DFT results

DFT-HSE06 run on In vacancy close to the interface between HfO₂ and the In-terminated InAs(001) surface, in InAs, 1.0 Å from HfO₂/InAs interface 2, lower cation-terminated InAs(001) face, site coordinated by 2 As and 2 O (remark: one site in one model; a metastable level; the defect moves or rebonds away from this site; this method missed its lab check) finished: E(+2/+1) − EV, with EV of InAs = 0.02 eV, Ec − E(+2/+1), InAs = 0.23 eV, (+2/+1) charge transition level above the a-HfO₂ VBM = 2.17 eV, EC − Et (+2/+1, a-HfO₂) = 3.39 eV